CdZnS2 (P63mc), P3m1 order with 50% unlike pairs by Stillinger-Weber (force field) → energy relative to the P3m1 order with 25% unlike pairs 0.366 meV/atom
ordered In$_{0.5}$Ga$_{0.5}$N (P3m1, trigonal), P3m1 configuration, 38% heteroatomic pairs by PBEsol+D3(BJ) (remark: doubtful: it includes the strain energy of another functional's geometry) → energy relative to the P3m1 order with 25% unlike pairs 0.140 meV/atom
C$_2$SiTi (P3m1, trigonal), P3m1 configuration, 38% heteroatomic pairs by DFT (PBEsol) (remark: doubtful: it includes the strain energy of another functional's geometry) → energy relative to the P3m1 order with 25% unlike pairs 26.60 meV/atom
ordered ZnS$_{0.5}$Te$_{0.5}$ (P6$_3$mc, hexagonal), P3m1 configuration, 50% heteroatomic pairs by PBEsol+U (remark: doubtful: it includes the strain energy of another functional's geometry) → energy relative to the P3m1 order with 25% unlike pairs 3.908 meV/atom
ordered CdS$_{0.5}$Te$_{0.5}$ (P3m1, trigonal), P3m1 configuration, 12% heteroatomic pairs by PBE+D3(BJ) → energy relative to the P3m1 order with 25% unlike pairs -0.674 meV/atom
ordered GaTe$_{0.25}$Se$_{0.5}$S$_{0.25}$ (P3m1, trigonal), P3m1 configuration, 0% heteroatomic pairs by PBE+D3(BJ) → energy relative to the P3m1 order with 25% unlike pairs 0.248 meV/atom
GaAlN2 (P3m1), P3m1 order with 12% unlike pairs by DFT (LDA) (remark: doubtful: it includes the strain energy of another functional's geometry) → energy relative to the P3m1 order with 25% unlike pairs 0.070 meV/atom
TaSiC2 (P63mc), P3m1 order with 50% unlike pairs by DFT (r2SCAN) (remark: doubtful: it includes the strain energy of another functional's geometry) → energy relative to the P3m1 order with 25% unlike pairs 97.04 meV/atom
ordered ZnSe$_{0.5}$S$_{0.5}$ (P3m1, trigonal), P3m1 configuration, 12% heteroatomic pairs by MACE-MPA-0 (machine-learned potential) → energy relative to the P3m1 order with 25% unlike pairs -1.233 meV/atom
ordered In$_{0.5}$Ga$_{0.5}$P (P3m1, trigonal), P3m1 configuration, 12% heteroatomic pairs by GFN1-xTB (tight binding) → energy relative to the P3m1 order with 25% unlike pairs 32.17 meV/atom
ordered InP$_{0.5}$Sb$_{0.5}$ (P3m1, trigonal), P3m1 configuration, 50% heteroatomic pairs by DFT (r2SCAN) → energy relative to the P3m1 order with 25% unlike pairs 2.853 meV/atom
ordered Mg$_{0.5}$Zn$_{0.5}$Se (P3m1, trigonal), P3m1 configuration, 12% heteroatomic pairs by DFT (PBEsol) → energy relative to the P3m1 order with 25% unlike pairs -1.021 meV/atom
ordered In$_{0.5}$Al$_{0.5}$N (P3m1, trigonal), P3m1 configuration, 50% heteroatomic pairs by DFT (r2SCAN) (remark: doubtful: it includes the strain energy of another functional's geometry) → energy relative to the P3m1 order with 25% unlike pairs -1.727 meV/atom
InScN2 (P3m1), P3m1 order with 38% unlike pairs by DFT (PBE) (remark: doubtful: it includes the strain energy of another functional's geometry) → energy relative to the P3m1 order with 25% unlike pairs 4.110 meV/atom
PtSSe (P3m1, trigonal), P3m1 configuration, 12% heteroatomic pairs by MACE-MPA-0+D3(BJ) (machine-learned potential) → energy relative to the P3m1 order with 25% unlike pairs -8.491 meV/atom
In4TeSe2S (P3m1), P3m1 order with 0% unlike pairs by DFT (LDA) (remark: doubtful: it includes the strain energy of another functional's geometry) → energy relative to the P3m1 order with 25% unlike pairs 0.610 meV/atom